orthorhombic Hf3CuGa3 (Cmcm) by DFT (r2SCAN) → G 69 GPa, Young modulus 178 GPa
trigonal Mg2ZnP2 (P3m1) by r2SCAN+rVV10 → compression modulus 73 GPa
monoclinic N6SO2 (C2/c) by r2SCAN+rVV10 → compression modulus 12 GPa
Ba17Ca9SnO27 (P3m1) by PBE0 → total magnetic moment per atom 0.00 μB/atom